| Compound | Case | Functional | Remark | Result |
|---|---|---|---|---|
| clean (111) surface of copper | N atom (in C2H6N; bonded to 2 C, and to 2 Cu of the surface) of the adsorbed product of the step Ti(NMe2)4 → Ti(NMe2)3* + NMe2*, at a coverage of 1.14/nm² | RPBE ΔSCF on r2SCAN+rVV10 geometries | its lab check passed, but had no case like this; the product may have lower forms | N 1s core-electron binding energy (CEBE) from E_F on a scale anchored to one measured line 397.80 eV |
| OH-terminated amorphous Al2O3 (7.2 OH nm⁻²) | N atom (bonded to 2 C and Si) of intact adsorbed SiH2(NMe2)2, at a coverage of 0.90/nm² | HSE06 ΔSCF on r2SCAN+rVV10 geometries | its lab check passed, but had no case like this; one small patch, and a learned potential made the glass; the surface is metastable, as it has a lower form | N 1s binding energy (referenced to the vacuum level of the adsorbate-free surface, calibrated to one measured line) 404.40 eV |